Calculated properties

CaGaI3 (110) surface in C2/m, No. 12, d_slab = 6.5 Å by HSE → electron affinity χ 2.6 eV
Mn2CoSi in I4/mmm, neutral Co-on-Si antisite, 32-atom cell, from the pure elements by PET-OMat-S (machine-learned potential) → formation energy E_f 2.0 eV
WRh3 in P63/mmc, Mg substituting for W, 1 in 6 by GGA-PBEsol → average DOS within approximately ±0.4 eV of the Fermi level 0.693 states/eV per atom
MgScRhPd (110) surface in F-43m, No. 216, d_slab = 11.2 Å by HISS (remark: doubtful: it includes the strain energy of another functional's geometry) → surface energy σ 1.5 J/m²